Within LDA, a (11-20) slab of hexagonal-diamond germanium (6.0 Å thick hydrogen-passivated film) (remark: doubtful: it includes the strain energy of another functional's geometry) is found to have a surface energy relative to the bulk and H2 molecules of 0.182 J/m².
Within PBE+rVV10L, a (10-10) slab of wurtzite silicon carbide (10.7 Å thick hydrogen-passivated film) (remark: doubtful: it includes the strain energy of another functional's geometry) is found to have a surface energy relative to the bulk and H2 molecules of 0.156 J/m².